When Sc2Rh2Zn in C2/c is calculated with r2SCAN, the elastic constant (C46) is 15.1 GPa.
We ran r2SCAN on Au$_{4}$SnSb in P1 and found that its elastic constant (C44) is 18.4 GPa, its elastic constant (C55) is 9.3 GPa, its elastic constant (C66) is 17.1 GPa, its elastic constant (C14) is -6.1 GPa, its elastic constant (C15) is 0.4 GPa and its elastic constant (C16) is 0.1 GPa.
When Cs2Pd3US6 in Fmmm, no. 69 is calculated with r²SCAN+rVV10, the elastic constant (C11) is 68.5 GPa, the elastic constant (C12) is 17.2 GPa, the elastic constant (C13) is 36.2 GPa, the elastic constant (C22) is 39.4 GPa, the elastic constant (C23) is 19.7 GPa and the elastic constant (C33) is 66.1 GPa.
When TaPd$_{2}$Pt$_{4}$ in C2/m is calculated with r2SCAN, the elastic constant (C11) is 339 GPa, the elastic constant (C12) is 219 GPa, the elastic constant (C13) is 180 GPa, the elastic constant (C22) is 324 GPa, the elastic constant (C23) is 220 GPa and the elastic constant (C33) is 373 GPa.
We ran r²SCAN+rVV10 on RhTeCl in C2/m and found that its elastic constant (C46) is -4.5 GPa.
When RhPd$_{3}$Si$_{4}$ in Pm is calculated with r2SCAN, the elastic constant (C44) is 102 GPa, the elastic constant (C55) is 107 GPa, the elastic constant (C66) is 87.3 GPa, the elastic constant (C15) is 1.2 GPa, the elastic constant (C25) is 1.3 GPa and the elastic constant (C35) is 0.9 GPa.
When Sc5HfRh6 in Cmmm is calculated with r2SCAN, the elastic constant (C11) is 224 GPa, the elastic constant (C12) is 105 GPa, the elastic constant (C13) is 136 GPa, the elastic constant (C22) is 223 GPa, the elastic constant (C23) is 137 GPa and the elastic constant (C33) is 202 GPa.
When Sc2CoGa in P4/mmm is calculated with r2SCAN, the elastic constant (C11) is 155 GPa, the elastic constant (C12) is 61.6 GPa, the elastic constant (C13) is 62.7 GPa, the elastic constant (C33) is 149 GPa, the elastic constant (C44) is 78.5 GPa and the elastic constant (C66) is 74.3 GPa.
We ran r²SCAN+U on V2P2O7 in C2/m and found that its elastic constant (C46) is 24.9 GPa.
We ran r2SCAN on V$_{3}$Rh$_{2}$Ir$_{3}$ in Immm and found that its elastic constant (C44) is 196 GPa, its elastic constant (C55) is 159 GPa and its elastic constant (C66) is 182 GPa.
When Ba$_{2}$PdSe in Cmcm is calculated with r²SCAN+rVV10, the elastic constant (C11) is 66.3 GPa, the elastic constant (C12) is 14.7 GPa, the elastic constant (C13) is 33.6 GPa, the elastic constant (C22) is 54.8 GPa, the elastic constant (C23) is 19.8 GPa and the elastic constant (C33) is 63.2 GPa.
When Sr2CuTaO6 in C2/m is calculated with r2SCAN, the elastic constant (C44) is 73.1 GPa, the elastic constant (C55) is 34.5 GPa, the elastic constant (C66) is 46.6 GPa, the elastic constant (C15) is -32.0 GPa, the elastic constant (C25) is -24.9 GPa and the elastic constant (C35) is -43.3 GPa.
We ran r2SCAN on Ti$_{4}$PdC$_{2}$ in Cmcm and found that its elastic constant (C11) is 348 GPa, its elastic constant (C12) is 144 GPa, its elastic constant (C13) is 102 GPa, its elastic constant (C22) is 309 GPa, its elastic constant (C23) is 134 GPa and its elastic constant (C33) is 314 GPa.
We ran r2SCAN on CaIrGaSn in C2/m and found that its elastic constant (C11) is 106 GPa, its elastic constant (C12) is 41.9 GPa, its elastic constant (C13) is 37.5 GPa, its elastic constant (C22) is 158 GPa, its elastic constant (C23) is 86.6 GPa and its elastic constant (C33) is 116 GPa.
We ran r2SCAN on TiRh3Zn2 in Cmmm and found that its elastic constant (C44) is 99.8 GPa, its elastic constant (C55) is 99.9 GPa and its elastic constant (C66) is 63.7 GPa.
When YAu$_{6}$In in C2/m is calculated with r2SCAN, the elastic constant (C44) is 21.6 GPa, the elastic constant (C55) is 17.5 GPa, the elastic constant (C66) is 18.8 GPa, the elastic constant (C15) is -13.7 GPa, the elastic constant (C25) is 3.1 GPa and the elastic constant (C35) is 11.5 GPa.
When Sc$_{4}$Pt$_{3}$Ga in R-3m is calculated with r2SCAN, the elastic constant (C11) is 199 GPa, the elastic constant (C12) is 106 GPa, the elastic constant (C13) is 91.4 GPa, the elastic constant (C33) is 198 GPa, the elastic constant (C44) is 31.9 GPa and the elastic constant (C14) is -7.6 GPa.
We ran r²SCAN+rVV10 on C$_{6}$H$_{8}$KN$_{5}$O$_{2}$ in C2/c and found that its elastic constant (C46) is 1.7 GPa.
We ran r2SCAN on SrUO$_{2}$(SeO$_{3}$)$_{2}$ in P-1 and found that its elastic constant (C44) is 18.9 GPa, its elastic constant (C55) is 34.5 GPa, its elastic constant (C66) is 19.1 GPa, its elastic constant (C14) is 1.3 GPa, its elastic constant (C15) is 11.9 GPa and its elastic constant (C16) is -5.2 GPa.
When Ca$_{2}$ZnSn in P2$_{1}$/m is calculated with r2SCAN, the elastic constant (C44) is 40.8 GPa, the elastic constant (C55) is 23.6 GPa, the elastic constant (C66) is 39.6 GPa, the elastic constant (C15) is 6.3 GPa, the elastic constant (C25) is -1.4 GPa and the elastic constant (C35) is 4.3 GPa.
We ran r2SCAN on YPt$_{2}$Al$_{5}$ in Immm and found that its elastic constant (C44) is 51.3 GPa, its elastic constant (C55) is 66.0 GPa and its elastic constant (C66) is 61.4 GPa.
We ran r²SCAN+U on SrLaMnSbO6 in Pc and found that its elastic constant (C46) is -0.2 GPa.
We ran r²SCAN+rVV10 on NiPdTe$_{4}$ in P2/m and found that its elastic constant (C46) is -13.1 GPa.
When (NH$_{4}$)$_{2}$SnCl$_{6}$ in Fm-3m is calculated with r²SCAN+rVV10, the elastic constant (C11) is 32.2 GPa, the elastic constant (C12) is 16.6 GPa and the elastic constant (C44) is 14.7 GPa. As measured, it has a C11 of 21.7 GPa (cubic, single crystal, 292 K), a C12 of 9.5 GPa (cubic, single crystal, 292 K) and a C44 of 10.6 GPa (cubic, single crystal, 292 K).